{"formula": "interstitial H near the interface of amorphous ZrO2 on amorphous Al2O3", "case": "5.8 Å into the amorphous ZrO2 from interface 2, bonded to 1 O at charge +1, bonded to 2 Zr at charge -1", "xc": "TASK", "remark": "one site in one model; a metastable level in HSE06; the glass itself may hold the carrier; the H stays a proton, with its electrons on the stack's own atoms; its depth differs with its charge; the same calculation in HSE06 missed its lab check", "(+1/0) charge transition level above the VBM of amorphous ZrO₂ [eV]": 4.43}